First-principles data

Q: What does HSE06 give for monoclinic ordered CsMgZn3As1.5P1.5 (No. 5) (C2 atomic arrangement with 67% mixed pairs)?
A: The theoretical density is 4.521 g/cm^3, the nearest-neighbor distance averaged over all atoms is 2.632 angstrom, the lattice parameter along the a axis is 8.328 angstrom, the lattice constant b is 21.25 angstrom, the lattice parameter c is 5.950 angstrom and the lattice angle β of the conventional cell is 134.4 degrees.

Task: estimate the r2SCAN result for In2B2PSb3 (R3m).
Answer: theoretical density 5.713 g/cm^3, nearest-neighbor distance averaged over all atoms 2.354 angstrom, lattice parameter along the a axis 3.503 angstrom, lattice parameter c 106.3 angstrom and avg. NN distance at the B site (4 neighbors) 2.186 angstrom